Computed values

At the r2SCAN+rVV10 level, cubic Bi₄Ge₃O₁₂(100) on top of tetragonal Zr₃GeO₈(001) shows a work of separation W_sep of 1.12 J/m^2 and an interfacial dipole of -1.08 eV. According to DFT (r2SCAN), amorphous Fe₄₈Co₂₂Si₁₉B₁₁ alloy (remark: a learned potential made the glass; the density missed its lab check) has an elastic modulus (E) of 146.734 GPa. At the DFT (r2SCAN) level, monoclinic Ir1 La4 Ru1 [C2/c] shows a modulus of the iridium nuclear quadrupole coupling e²Qq/h of 158 MHz and an Ir NQR frequency ν_NQR (highest line) of 89.2 MHz. At the r2SCAN with HSE06 band edges level, Al on Ge's site in ZnAl2GeN4 [I-42m] (in equilibrium with the phases into which the crystal would decompose) shows a defect formation energy at mid-gap of 1.09 eV. At the r2SCAN+U shifted to the HSE06 gap level, trigonal B2 F8 In1 Mn1 [P3̄m1] shows a refractive index at a wavelength of 589 nm of 1.35. According to r2SCAN with HSE06 band edges, a nitrogen-on-oxygen antisite defect in rhombohedral C1 N2 O1 Sr2 [R3̄m] (in the growth that favours it most) has an E_form at the VBM (q = 0) of 0.95 eV. According to DFT (r2SCAN), amorphous Fe₄₆Co₃₁B₂₃ alloy (remark: a learned potential made the glass) has an elastic modulus (E) of 169.406 GPa. At the DFT (r2SCAN) level, a neutral silicon vacancy defect in orthorhombic Ni2 Si1 Y1 [Pnma] (Si-rich) (remark: ends as Ni on Si's site beside a vacancy of Ni) shows a ΔE_f of 2.9 eV. According to r2SCAN + SOC, holes in Ba3Sr2Si2N6 [C2/c] has a max. power factor/τ (T = 300 K) of 8.7 ×10¹⁰ W/(m K² s), a max. power factor/τ (T = 600 K) of 16 ×10¹⁰ W/(m K² s) and a max. power factor/τ (T = 900 K) of 18 ×10¹⁰ W/(m K² s). At the r2SCAN + SOC level, orthorhombic B2 Ba1 Se6 [Cmce] shows an intrinsic a-axis conductivity normalised by the relaxation time τ at 900 K of 1.6e-05 ×10¹⁸ per Ω m s, an undoped conductivity σ along lattice vector b divided by scattering time τ at 900 K of 1.6e-05 ×10¹⁸ per Ω m s and a σ_c/τ (undoped, 900 K) of 3.4e-05 ×10¹⁸ per Ω m s. According to r2SCAN with HSE06 band edges, O on F's site in BaGaF5 [P212121] (site 4a at 0.02 0.86 0.0, in the growth that favours it most) has a defect formation energy at mid-gap of 1.20 eV. At the HSE06 + SOC level, hexagonal Al5 W1 [P6₃22] shows a Seebeck coefficient α at 900 K without doping of -1 μV/K. According to r2SCAN with HSE06 band edges, niobium on the molybdenum site in orthorhombic Cu2 Mo1 O4 [Fddd] (in the growth that favours it most) (remark: further charges may be stable) has a defect formation energy at mid-gap of 0.73 eV. According to r2SCAN+rVV10, Al(111) on KBr(110) (rock salt structure) has a film–substrate separation of 3.15 angstrom. According to r2SCAN+rVV10, monoclinic Co2 Ir1 Nb4 Se12 [C2/m] has a modulus of the iridium nuclear quadrupole coupling e²Qq/h of 605 MHz and an Ir NQR frequency ν_NQR (highest line) of 316 MHz. At the r2SCAN + SOC level, hexagonal Al3 Fe1 La3 Si2 [P6̄2m] shows a La orbital moment for magnetization along the c axis of -0.006 Bohr magnetons, a Fe orbital moment for magnetization along the c axis of 0.053 Bohr magnetons and a Fe orbital moment for magnetization along the b axis of 0.050 Bohr magnetons.